Simulation summary

Calculations on a free-standing (101) slab of tetragonal (P42/nmc) Hf0.5Zr0.5O2 with 5 cation layers (indices in the a, b, c = 3.6, 3.6, 5.2 Å setting, Hf/Zr alternating plane by plane, after adsorption of 4 HF per side per 45 Å² cell) with r2SCAN on r2SCAN+rVV10 geometries (remark: not checked against measurements; it may have no barrier to the lower form; sensitive to the arrangement of H; only metastable) yield an abs(E_vac(top face) − E_vac(bottom face)) of 0.03 eV.